Substitutional lanthanum on the zirconium site complexed with substitutional lanthanum on the zirconium site in baddeleyite (ZrO₂) (charge -1, spin 1/2, about C1 symmetry, nucleus: Zr with 7 O at 2.07 to 2.20 Å, 2.18 Å from the atom with the most spin) was studied in r2SCAN on HSE06 geometries (remark: this charge is never the stable one; the sign means little, as η is near 1), where its ⁹¹Zr nuclear quadrupole coupling constant (NQCC) equals -26.5 MHz.
Pt on Hf's site in HfZrO4 (Pc) (polar orthorhombic phase, Hf and Zr in alternate (001) planes, charge -3, spin 1/2, about C1 symmetry, nucleus: Zr with 7 O at 2.02 to 2.33 Å and 1 Pt at 2.77 Å, 2.77 Å from the atom with the most spin) was studied in HSE06 (remark: not checked against measurements; this charge is never the stable one), where its ⁹¹Zr nuclear quadrupole coupling constant (NQCC) equals -34.7 MHz and its asymmetry parameter of the electric-field-gradient (EFG) tensor equals 0.39.